When Ca substituting for Zr in baddeleyite (zirconia) (charge -1, spin 1/2, about C1 symmetry, nucleus: Zr with 7 O at 2.05 to 2.24 Å, 2.22 Å from the atom with the most spin) is calculated with PBEsol on HSE06 geometries (remark: this charge is never the stable one; the isotropic part lacks core polarization), the ⁹¹Zr anisotropic hyperfine coupling constant b (A∥ = a + 2b) is 0.33 MHz.